Simulation summary

## anatase TiO2 with 2 In for Ti and 1 W for Ti in 16 formula units, lowest arrangement found, stress-free, space group C2
DD-PBE0 on r²SCAN+rVV10 geometries results
remark: not checked against measurements
calculated band gap: 3.59 eV

## amorphous multicomponent oxide with In, Ga and Zn cations in a mole ratio of 1:4:1, O atom (neighbours Ga at 1.81 Å (which has 4 O), Ga at 1.92 Å (6 O), Ga at 1.94 Å (5 O)), quenched, defect-free, sample ID 4, 1 eV broadening applied, energy calibrant: measured ZnO peak
LAK with a full core hole on r²SCAN geometries results
remark: such values missed their lab check; a learned potential made the glass
X-ray absorption onset E_onset at the O K edge (0.25 Mb criterion): 532.84 eV
absorption-weighted mean photon energy ⟨E⟩ at the O K edge from 528 to 548 eV: 538.97 eV
O K-edge NEXAFS peak position (1st of 2): 534.9 eV
O K-edge absorption peak energy (2nd of 2 peaks): 541.8 eV